With r2SCAN, we obtain for an isolated [110] nanowire with a diameter of 1.07 nm, made of purple plague [Fm3̄m] (wire stoichiometry Al₁₄Au₇, 21 atoms in the 1D unit cell) (remark: not checked against measurements; partly reconstructed from the ideal cut) an excess energy over the bulk crystal (0 K) of 0.615 eV/atom and an excess energy per nominal surface area (0 K) of 1.46 J/m². Calculations on a free-standing 1.06 nm thick (01-12) film of Pt2Al3 [P-3m1] (15 atomic layers) with PBEsol on rescaled r²SCAN geometries (remark: not checked against measurements) yield an excess energy over the bulk crystal (0 K) of 0.319 eV/atom and an excess energy per nominal surface area (0 K) of 1.70 J/m². Calculations on a freestanding 2.35 nm thick membrane with (112) surface orientation, made of Al₃Hf [I4/mmm] (D0₂₂ structure, 10 atomic layers) with RPBE on rescaled r²SCAN geometries (remark: not checked against measurements) yield an excess energy over the bulk crystal (0 K) of 0.130 eV/atom and an excess energy per nominal surface area (0 K) of 1.40 J/m². With PBEsol on rescaled r²SCAN geometries, we obtain for an isolated [100] nanowire with a diameter of 2.53 nm, made of scandium trialuminide [Pm3̄m] (wire stoichiometry Al₉₀Sc₃₀, 120 atoms in the 1D unit cell) (remark: not checked against measurements) an excess energy over the bulk crystal (0 K) of 0.278 eV/atom and an excess energy per nominal surface area (0 K) of 1.66 J/m². Calculations on a freestanding 1.32 nm thick membrane with (110) surface orientation, made of Os₂Al₃ [I4/mmm] (6-atomic-layer-thick film) with RPBE on rescaled r²SCAN geometries (remark: not checked against measurements) yield an excess energy over the bulk crystal (0 K) of 0.262 eV/atom and an excess energy per nominal surface area (0 K) of 1.98 J/m².